{"compound": "TaNbS₅", "space_group": "C2, monoclinic", "method": "HSE06", "calculated band gap [eV]": 0.92}
{"compound": "Ti₃S", "space_group": "Cmcm, orthorhombic", "system": "Cl-on-S substitution, substitution level 1/6", "method": "N12", "substitution energy [eV]": 2.49}
{"compound": "TaCo₂B₄", "space_group": "Immm, orthorhombic", "system": "(001) surface, slab thickness = 6.2 Å", "method": "HISS", "work function [eV]": 5.63}
{"compound": "FePtPdNi5", "space_group": "Amm2", "system": "Zn substituting for Pt, 1 in 4", "method": "PBEsol", "lattice constant a [Å]": 3.569, "lattice constant b [Å]": 7.178, "lattice constant c [Å]": 7.272, "mean distance from the doped site to its 12 nearest neighbours [Å]": 2.545, "change in volume per atom [%]": -0.905}
{"compound": "powellite (calcium molybdate)", "system": "Sn-on-Ca substitution, substitution level 1/4", "method": "r²SCAN", "lattice constant a [Å]": 5.264, "lattice constant c [Å]": 11.47, "mean distance from the doped site to its 8 nearest neighbours [Å]": 2.513, "change in volume per atom [%]": 2.230}
{"compound": "LiZn₂GaO₄", "space_group": "I-42m, tetragonal", "system": "neutral missing Zn atom, periodic cell with 32 atoms", "method": "r²SCAN", "net spin moment of the cell [μB]": 2, "largest spin moment on one atom [μB]": 0.423}
{"compound": "ordered Ba₂SiSe₀.₅S₃.₅", "space_group": "P1, triclinic", "method": "r²SCAN", "hole mass (harmonic mean over directions) [m_e]": 0.806, "energy of mixing from Ba2SiSe4 and Ba2SiS4 in the P21/m structure [meV/atom]": 7.523}
{"compound": "Hf₅ScMn₂Ru₄", "space_group": "I4/mmm, tetragonal", "method": "MACE-MPA-0 (machine-learned potential)", "bulk modulus [GPa]": 161}
{"compound": "Cd7ZnS5Se3", "space_group": "P3m1", "system": "I substituting for Se (site 1 of 3), 1 in 9", "method": "PBEsol", "substitution energy [eV]": 0.96}
{"compound": "Au₆Cu₅", "space_group": "Immm, orthorhombic", "system": "(001) surface, slab thickness = 5.9 Å", "method": "HSEsol", "remark": "doubtful", "work function [eV]": 4.96}
{"compound": "IrAsSe", "space_group": "P2₁3, cubic", "method": "HLE16", "onset of strong absorption (10 per μm) [eV]": 1.704, "reflectance at 589 nm [%]": 56.65, "refractive index at 589 nm": 5.928, "extinction coefficient at 589 nm": 2.589, "refractive index at 193 nm": 1.303, "extinction coefficient at 193 nm": 1.724}
{"compound": "Sc₃Zr", "space_group": "P-6m2, hexagonal", "system": "(11-20) surface, slab thickness = 4.9 Å", "method": "r²SCAN+SOC", "density of states within about 0.2 eV of the Fermi level [states/eV per atom]": 1.373}
{"compound": "Hf5ZrN4O6", "space_group": "Cm", "system": "neutral Hf vacancy (site 4 of 5), 32-atom cell", "method": "optB86b-vdW", "net spin moment of the cell [μB]": 2}
{"compound": "Sr2FeAsO6", "space_group": "I4/m", "system": "Mn substituting for Fe, 1 in 4", "method": "HSE06", "remark": "not the ground state", "calculated widest gap near the Fermi level [eV]": 2.090, "calculated gap between filled and empty levels [eV]": 2.090, "net spin moment of the cell [μB]": 19, "largest spin moment on one atom [μB]": 4.144}
{"compound": "Cu₂InSe₂S", "space_group": "Cc, monoclinic", "system": "(010) surface, slab thickness = 17.6 Å", "method": "r²SCAN", "surface energy [J/m²]": 0.53}
{"compound": "Ni₈ZnSi₂", "space_group": "Immm, orthorhombic", "method": "PBEsol", "bulk modulus [GPa]": 207}